Calculated properties

compound; symmetry; case; method; E_f [eV per atom]; measured
Bi4AsTe7; P-3m1; -; rev-vdW-DF2; -0.14; -
BaY2ZnO5; Pnma; nonmagnetic calculation; r²SCAN+U; -3.25; -
LaCu4GeP2; P4/nmm; -; r²SCAN+rVV10; -0.49; -
ScNb2O6; P21/c; -; r²SCAN; -3.13; -
paraelectric SrBi2Ta2O9; I4/mmm; -; r²SCAN+rVV10; -2.64; -
ThPtSi; P-6m2; -; r²SCAN; -1.25; -
Sc2Al; P63/mmc; -; r²SCAN; -0.37; -
Y2GeP; C2/m; -; HSE06; -1.28; -
trirutile Ta2VO6; -; -; r²SCAN+U; -3.03; -
ScIn2Se4; R-3m; -; r²SCAN+rVV10; -1.03; -
La2ScSi2; P4/mbm; -; r²SCAN+rVV10; -0.76; -
BiNiTe; Pmn21; -; r²SCAN+rVV10; -0.18; -
Sr4Te3; R-3m; -; rev-vdW-DF2; -1.48; -
V3InN; Pm-3m; -; r²SCAN; -0.58; -
Ga2O3; Pbcn; -; r²SCAN; -2.01; Ga2O3 (β, monoclinic, C2/m): formation enthalpy = -1089.1 kJ/mol
NbCoB2; Pnma; -; r²SCAN; -0.62; -